V$_2$InN (vanadium indium nitride) (space group P6$_3$/mmc); OFR2; formation enthalpy: -0.74 eV/atom
AgSbTe (space group C2/m); HSE06; formation enthalpy: -0.08 eV/atom
PbSe$_3$Te$_2$Zn$_4$ (space group Cm); HSE06; V/N: 27.9 A^3/atom
stannite Cu2HgSnTe4; LDA; formation enthalpy: -0.08 eV/atom